Task: estimate the ωB97M-V/SMD//B3LYP-D4 with no outer waters result for the [Hg(NH₂OH)(H₂O)₅]²⁺ complex in water (distorted octahedral, singlet, ligand bound by 1 amine N, protonated at O on N; ligand, in any protonation state: hydroxylamine).
Answer: Hg–N(amine) Wiberg bond index 0.32, min. Hg–O(aqua) Wiberg bond order (WBO) 0.04 and max Wiberg BO for Hg–aqua bonds 0.17